Within r2SCAN+rVV10, orthorhombic lead tin sulfide (PbSnS2) (Amm2) ((001)-plane biaxial strain: -0.5%) is found to have a lattice constant a of 4.126 Å, a lattice constant b of 4.081 Å, a lattice constant c of 11.68 Å, a density of 6.588 g/cm³, a mean distance to the nearest neighbour of 2.640 Å and a shortest distance from S to its first shell of neighbours of 2.525 Å. Experiment gives unstrained PbSnS2 (teallite, Pnma) a density of 6.501 g/cm³.
Within DFT (r2SCAN), rhombohedral scandium indium telluride (ScInTe2) (R-3m) is found to have a lattice constant a of 4.232 Å, a lattice constant c of 23.86 Å, a density of 5.586 g/cm³ and a mean distance to the nearest neighbour of 3.059 Å.
Within DFT (PBEsol), triclinic sodium lithium oxide (NaLi3O4) (P1) (P1-type ordering) is found to have a lattice constant a of 3.510 Å, a lattice constant b of 3.853 Å and a lattice constant c of 6.562 Å.
Within DFT (r2SCAN), tetragonal Ti-Ta compound Ti2Ta5 (I4/mmm) is found to have a lattice constant a of 3.314 Å, a lattice constant c of 22.77 Å, a density of 13.29 g/cm³, a mean distance to the nearest neighbour of 2.836 Å, a shortest distance from Ti to its first shell of neighbours of 2.824 Å and a longest distance from Ti to its first shell of neighbours of 3.314 Å.
In4Al3P5As2 (R3m) (at 2 GPa) was studied in hybrid DFT (HSE06), where its lattice constant a equals 4.044 Å, its lattice constant c equals 69.50 Å, its density equals 4.276 g/cm³, its mean distance to the nearest neighbour equals 2.434 Å, its shortest distance from P to its first shell of neighbours equals 2.340 Å and its longest distance from P to its first shell of neighbours equals 2.540 Å.
A15 Nb3Si ((111)-plane biaxial strain: -2.4%) was studied in DFT (r2SCAN), where its lattice constant a equals 5.057 Å, its density equals 7.893 g/cm³, its mean distance to the nearest neighbour equals 2.598 Å, its shortest distance from Nb to its first shell of neighbours equals 2.529 Å, its longest distance from Nb to its first shell of neighbours equals 3.194 Å and its strain normal to the (111) plane equals 2.454 %. Experimentally, unstrained Nb3Si (A15, Pm-3n) has a = 5.091 Å. Experimentally, unstrained Nb3Si (Ni3P type) has a density of 7.3 g/cm³.
Within DFT (r2SCAN), monoclinic Mo-Ag-Ni compound Mo5Ag3Ni2 (Cm) (at a pressure of 10 GPa) is found to have a lattice constant a of 10.63 Å, a lattice constant b of 2.603 Å, a lattice constant c of 10.42 Å, a density of 10.63 g/cm³, a mean distance to the nearest neighbour of 2.570 Å and a mean distance from the Ag site to its 12 nearest neighbours of 2.760 Å.
monoclinic Y2Co2CIn2 (C2/m) (at a pressure of 5 GPa) was studied in DFT (r2SCAN), where its lattice constant a equals 11.10 Å, its lattice constant b equals 3.844 Å, its lattice constant c equals 7.285 Å, its density equals 7.170 g/cm³, its mean distance to the nearest neighbour equals 2.194 Å and its shortest distance from Co to its first shell of neighbours equals 1.752 Å.